bare TiC(100), reaction SiMe3(NMe2) → SiMe3* + NMe2* (SiMe3(NMe2) = (dimethylamino)trimethylsilane), 1.21 nm² cell / r2SCAN+rVV10 (remark: this method missed its lab check on barriers) / activation energy from the adsorbed state: 1.42 eV / ETS − E(separated reactants): 0.33 eV
bare Cu(111), reaction InMe3 → InMe2* + Me* (dissociative adsorption), 0.88 nm² cell / r2SCAN+rVV10 (remark: this method missed its lab check on barriers; no saddle was found) / activation energy from the start of the reaction path: 0.00 eV
hydroxylated (101) face of α-cristobalite (SiO₂) bearing 4.9 Q³ silanols per nm², etch step (*O)3SiF + H2S(g) → (*O)2SiF(SH) + *OH (H2S breaking the Si-O back bond), 1.63 nm² cell / HSE06-D3(BJ)//r2SCAN+rVV10 with a ωB97M-V cluster correction (remark: r2SCAN+rVV10 missed its lab check on barriers) / activation barrier relative to the adsorbed reactants: 2.08 eV / relative TS energy (separated reactants = 0): 1.59 eV / reverse activation energy: 0.43 eV
H/Si(001)-(2×1) with one Sn atom at the nearest like surface site not directly bonded to the active site, reaction H* + H* → H2(g) (recombinative desorption) at neighbouring atoms of two dimers in one row (Si-H and Si-H), 2.36 nm² cell / rev-vdW-DF2//r2SCAN+rVV10 (remark: r2SCAN+rVV10 missed its lab check on barriers) / E_act: 2.08 eV / energy barrier of the reverse surface reaction, from adsorbed products: -0.08 eV / Ea,overall incl. desorption (largest energy increase from any state to a later one): 2.24 eV
dimerized Si(100)-(2×1) surface saturated with one H atom per dimer atom, reaction Si-H* + HfCp2Me2 → Si-Me* + HfH(C5H5)2Me (HfCp2Me2 = bis(cyclopentadienyl)dimethylhafnium), 1.18 nm² cell / ωB97M-V//r2SCAN+rVV10 (remark: r2SCAN+rVV10 missed its lab check on barriers) / activation energy from the adsorbed state: 1.19 eV / ETS − E(separated reactants): 0.51 eV
non-crystalline Al₂O₃ with 7.2 surface OH groups per square nanometer, reaction O-H* + HfCp(OMe)3 → O-Hf(OMe)3* + CpH (HfCp(OMe)3 = (cyclopentadienyl)trimethoxohafnium), 1.11 nm² cell / HSE06-D3(BJ)//r2SCAN+rVV10 (remark: r2SCAN+rVV10 missed its lab check on barriers; a higher saddle may lie on the way; a lower path may exist; crowded by its periodic images; one patch of a glass that a learned potential made; other bonds change too; the slab has a lower form) / activation energy from the adsorbed state: 1.02 eV / ETS − E(separated reactants): -0.94 eV
GaN(0001):H, reaction Ga(CH3)3(g) + H* → Ga(CH3)2* + CH4(g) (exchange with a surface group; the molecule's C atom bonds to the surface group's H atom, and the rest of the molecule stays on the surface) at a surface Ga atom, H on three top atoms in four, 1.05 nm² cell / r2SCAN+rVV10 (remark: not checked against measurements; other bonds change too) / activation energy from the start of the reaction path: 2.35 eV / saddle-point energy relative to the separated reactants: 0.96 eV
Si₃N₄(0001) (β phase) covered by NH₂ at 6.0 per nm² and NH at 6.0 per nm², etch step (*N)2(*NH)SiF + H2O(g) → (*N)2SiF(OH)···*NH2 (H2O adding across the Si-N back bond (to *NH)), 1.50 nm² cell / rev-vdW-DF2//r2SCAN+rVV10 (remark: r2SCAN+rVV10 missed its lab check on barriers) / activation barrier relative to the adsorbed state: 1.65 eV / transition-state energy vs. reactants at infinite separation: 1.24 eV / reverse activation energy: 0.63 eV
hydrogen-passivated silicon (110) surface outside the reaction site, reaction F* + H* → HF(g) (recombinative desorption) at two bonded surface atoms (Ge-F and Ge-H), 1.25 nm² cell / RPBE//r2SCAN+rVV10 (remark: r2SCAN+rVV10 missed its lab check on barriers) / E_act: 1.98 eV / energy barrier of the reverse surface reaction, from adsorbed products: 0.66 eV
hydroxylated ZrO₂(1̄11) in the monoclinic phase, with 4.5 bridging OH/nm², reaction MoO2Cl2 → MoO2Cl* + Cl*, 1.33 nm² cell / optB88-vdW//r2SCAN+rVV10 (remark: r2SCAN+rVV10 missed its lab check on barriers; includes a rearrangement of the surface; other bonds change too) / activation energy from the adsorbed state: 0.50 eV
otherwise H-covered Ge(001)-2×1, reaction Ge2H6(g) → GeH3* + GeH3* (dissociative adsorption) at the two atoms of one dimer (bare Ge and bare Ge), 2.56 nm² cell / HSE06-D3(BJ)//r2SCAN+rVV10 with a ωB97M-V cluster correction (remark: r2SCAN+rVV10 missed its lab check on barriers) / activation barrier relative to the adsorbed state: 1.17 eV / saddle-point energy relative to the separated reactants: 0.50 eV / Ea,overall (largest energy increase from any state to a later one): 1.17 eV
non-crystalline TiO₂ with 4.1 surface OH groups per square nanometer, reaction butanal → C4H7O* + H* (as an enolate), 1.46 nm² cell / ωB97M-V//r2SCAN+rVV10 (remark: r2SCAN+rVV10 missed its lab check on barriers; one patch of a glass that a learned potential made) / activation energy from the adsorbed state: 1.36 eV / ETS − E(separated reactants): 0.12 eV
TiN(100) (clean surface), reaction Si(nPr)Cl3 → SiC3H7Cl2* + Cl* (Si(nPr)Cl3 = trichloro(propyl)silane), 1.16 nm² cell / r2SCAN+rVV10 (remark: this method missed its lab check on barriers; its electronic state is in doubt) / activation energy from the adsorbed state: 1.36 eV / ETS − E(separated reactants): -0.55 eV
amorphous Ta₂O₅ with 4.7 OH nm⁻² after the reaction O-H* + MoO₂Cl₂ → O-MoO₂Cl* + HCl, reaction MoO2Cl* + H2 → MoHOCl(OH)*, 1.27 nm² cell / r2SCAN+rVV10 (remark: not checked against measurements; one patch of a glass that a learned potential made; the adsorbed and transition states count from slightly different forms of the surface; the precursor's own reaction is doubtful; the reference surface relaxed to a lower form; the slab has a lower form) / activation energy from the adsorbed state: 1.52 eV
otherwise chlorine-covered germanium (001)-(2×1) surface, reaction H* + H* → H2(g) (recombinative desorption) at the two atoms of one dimer (Ge-H and Sn-H), 2.56 nm² cell / HSE06-D3(BJ)//r2SCAN+rVV10 with a ωB97M-V cluster correction (remark: r2SCAN+rVV10 missed its lab check on barriers; the surface rearranged as it relaxed) / E_act: 1.99 eV / energy barrier of the reverse surface reaction, from adsorbed products: 1.07 eV
Nb(110) with 0.8 F per nm² on its terrace, etch step *NbF4 + *F → NbF5(g) (the Nb is an adatom, and takes F from the terrace), 1.23 nm² cell / RPBE//r2SCAN+rVV10 (remark: not checked against measurements; a higher saddle may lie on the way; other bonds change too) / E_act: 1.12 eV / transition-state energy relative to the adsorbed products: 1.02 eV / Ea,overall (largest rise from any state to a later one, incl. desorption): 1.96 eV